Calculated properties

When ZnAlPO in Pca21, #29 is calculated with DFT-PBEsol, the m_e* is 0.22 m0.
When SrCaPI in R3m, #160 is calculated with DFT-PBEsol, the m_e* is 0.43 m0.
We ran AM05 on CsKNaAu3Bi2 in R3m, #160 and found that its m_e* is 0.10 m0.
When Ca2Br3F in Pn-3m is calculated with DFT (r2SCAN), the m_e* is 0.64 m0.
We ran rVV10 on B3PN2 in Cmcm, #63 (remark: doubtful: the cells may differ in a second way, such as a distortion that only some of them made, so their differences needn't come from the stated change) and found that its m_e* is 0.57 m0.
We ran DFT (r2SCAN) on GdTeCl in P4/nmm, #129 and found that its m_e* is 0.39 m0.
We ran LAK on GaVO4 in F-43m (remark: doubtful) and found that its m_e* is 5.85 m0.
We ran DFT-PBEsol on Au2AlBSe4 in I-4, #82 (remark: doubtful: the gap is so narrow that the bands may be inverted) and found that its m_e* is 0.05 m0.
We ran DFT (r2SCAN) on Li2Mg2InGaO6 in C2 and found that its m_e* is 0.34 m0.
We ran DFT (r2SCAN) on MgZn5Se6 in Cm, #8 and found that its m_e* is 0.14 m0.
When BeMgCd2Te4 in Cm, #8 is calculated with DFT-PBEsol, the m_e* is 0.12 m0.
We ran DFT (r2SCAN) on Cd2HgZnTe2SeS in Pmm2, #25 and found that its m_e* is 0.07 m0.
We ran EV93 on MgGeF4 in Amm2 and found that its m_e* is 0.53 m0.
When LuGaNb2O8 in Cm is calculated with r2SCAN+D3(BJ)-ATM, the m_e* is 1.30 m0.
When Ba4RhAsBrCl in P2/m, #10 is calculated with DFT-PBEsol, the m_e* is 0.41 m0.
When CaTiSnO5 in C2/c, #15 is calculated with DFT-PBEsol, the m_e* is 0.47 m0.
We ran vdW-DF-cx on Pb2TiF8 in C2/m, #12 (remark: doubtful) and found that its m_e* is 4.72 m0.
When BiGaO2S in P4mm, #99 is calculated with BEEF-vdW, the m_e* is 0.32 m0.
We ran DFT (r2SCAN) on LaTi2TaO8 in I-4m2 and found that its m_e* is 1.11 m0.
We ran DFT-PBEsol on LuAuTe2 in R-3m, #166 and found that its m_e* is 0.22 m0.
When CaAlPO in P63mc, #186 is calculated with DFT (r2SCAN), the m_e* is 0.35 m0.
We ran DFT (r2SCAN) on CsClF in I4/mmm, #139 and found that its m_e* is 2.51 m0.
We ran rev-vdW-DF2 on AuNCO in Cmcm, #63 and found that its m_e* is 0.79 m0.
We ran DFT (LDA) on YAgTe2 in P-3m1, #164 (remark: doubtful: the gap is so narrow that the bands may be inverted) and found that its m_e* is 0.29 m0.